Computed values

Within rVV10, C6H6N2O2Se in P-1 is found to have a calculated band gap Eg of 2.34 eV.